Calculated properties

formula	case	theory	remark	result
gas-phase reaction Hf(CH3)2Cp2 + cyclo[NHSiH2NHSiH2] → Hf(cyclo[NSiH2NHSiH2])(CH3)2Cp + CpH	second reactant: a molecular model of a silazane ring of two Si; surface modeled: silicon nitride	PW6B95-D3(BJ)//ωB97X-D3(BJ)	not checked against measurements; a structure keeps a stray imaginary mode	activation enthalpy at 298 K relative to the separated reactants on the singlet surface 123.0 kJ mol⁻¹
gas-phase reaction TeH(OEt) → TeH2 + MeCHO	-	ωB97M(2)//PBE0-D3(BJ)	not checked against measurements	enthalpy of activation at 298 K (one step) 257.1 kJ mol⁻¹
metathesis reaction Si(CH3)4 + AlH3 → SiH(CH3)3 + AlH2(CH3) in the gas phase	-	CCSD(T)//ωB97X-D3(BJ)	not checked against measurements	activation enthalpy at 298 K relative to the separated reactants on the singlet surface 93.4 kJ mol⁻¹
gas-phase protolysis SiH3N(CH3)2 + CH3OH → SiH2(N(CH3)2)(OCH3) + H2	-	PBE0-D3(BJ)//ωB97X-D3(BJ)	the same calculation in ωB97M-V missed its lab check on activation energies	activation enthalpy at 298 K relative to the separated reactants on the singlet surface 101.0 kJ mol⁻¹
gas-phase reaction Al(C2H5)2(acac) → Al(CH3C(O)CHC(CH2)O)(C2H5) + C2H6	acac: acetylacetonate	ωB97M(2)//PBE0-D3(BJ)	the same calculation in ωB97M-V missed its lab check on main-group barriers	activation enthalpy at 298 K (one step) 226.1 kJ mol⁻¹
metathesis reaction SiCl(CH3)3 + Al(CH3)3 → Si(CH3)4 + Al(CH3)2Cl in the gas phase	-	ωB97M-V//ωB97X-D3(BJ)	not checked against measurements	activation enthalpy at 298 K relative to the separated reactants on the singlet surface 88.0 kJ mol⁻¹
gas-phase reaction TaF4(NEtMe) → TaF4(NHMe) + C2H4	-	CCSD(T)//PBE0-D3(BJ)	not checked against measurements	enthalpy of activation at 298 K (one step) 292.6 kJ mol⁻¹
gas-phase reaction Hf(OiPr)4 → HfH(OiPr)3 + Me2CO	-	r2SCAN-D4//PBE0-D3(BJ)	not checked against measurements; the saddle lies below the separated products	enthalpy of activation at 298 K (one step) 174.8 kJ mol⁻¹
the gas-phase reaction GeH3(NEtMe) → GeH2 + HNEtMe	-	r2SCAN-D4//PBE0-D3(BJ)	not checked against measurements	enthalpy of activation at 298 K (one step) 193.7 kJ mol⁻¹
gas-phase reaction Zn(C2H5)2 + HCOOH → Zn(C2H5)(HCOO) + C2H6	-	ωB97M-V//ωB97X-D3(BJ)	this method missed its lab check on activation energies	activation enthalpy at 298 K relative to the separated reactants on the singlet surface -4.4 kJ mol⁻¹
gas-phase reaction RuCl3 + H2 → RuHCl2 + HCl	-	ωB97M(2)//PBE0-D3(BJ)	not checked against measurements; oxidative addition wasn't searched	HTS − ΣH(separated reactants) at 298 K, one step 57.0 kJ mol⁻¹
gas-phase reaction AlH2(tBu) → AlH + isobutane	-	ωB97M-V//PBE0-D3(BJ)	not checked against measurements	enthalpy of activation at 298 K (one step) 240.2 kJ mol⁻¹; Gibbs activation energy of the one-step reaction at 298 K and 1 bar 244 kJ mol⁻¹; Gibbs activation energy of the one-step reaction at 500 K and 1 bar 246 kJ mol⁻¹; Gibbs activation energy of the one-step reaction at 700 K and 1 bar 248 kJ mol⁻¹